Computed values

Br<sub>2</sub>ClInPb [Cmcm] by HSE06 hybrid DFT -> calculated energy band gap 2.80 eV
CoGeNa<sub>2</sub>O<sub>4</sub> [Pc] by r²SCAN+U -> mean Bader basin volume V<sub>Bader</sub> of Na 8.8 Å³, mean Bader basin volume V<sub>Bader</sub> of Co 12.0 Å³, mean Bader basin volume V<sub>Bader</sub> of Ge 8.2 Å³, mean Bader basin volume V<sub>Bader</sub> of O 17.3 Å³
B<sub>4</sub>H<sub>4</sub>K<sub>2</sub>O<sub>9</sub> [Pbcn] by r2SCAN meta-GGA -> nearest-neighbour bond length d(H–O) 0.98 Å, nearest-neighbour bond length d(B–O) 1.37 Å, nearest-neighbour bond length d(K–O) 2.71 Å
Ag<sub>3</sub>F<sub>7</sub>Mn [Cm] by r²SCAN+U -> total magnetic moment per atom 0.00 Bohr magnetons per atom
Na<sub>4</sub>O<sub>8</sub>VY<sub>3</sub> [C2/m] by r²SCAN+U -> m<sub>h</sub>* along b 43 m₀
Mg<sub>5</sub>Pd<sub>3</sub> [I4/mcm] by r2SCAN meta-GGA -> spectral extent of optical hyperbolicity 0.00 eV, average imaginary part of the interband relative permittivity (800–2500 nm) 37
C<sub>18</sub>H<sub>13</sub>N<sub>3</sub> [P-1] by r²SCAN+rVV10 -> energy separation between the two highest valence bands 0.00 eV
Cd<sub>7</sub>HgTe<sub>8</sub> [F-43m] by r²SCAN+rVV10 -> mercury 5d occupation number per atom 10, centroid of the occupied Hg 5d PDOS (E<sub>VBM</sub> = 0) -6.63 eV, cadmium 4d occupation number per atom 10, centroid of the occupied Cd 4d PDOS (E<sub>VBM</sub> = 0) -8.37 eV, tellurium 5s occupation number per atom 1.9, centroid of the occupied Te 5s PDOS (E<sub>VBM</sub> = 0) -10.86 eV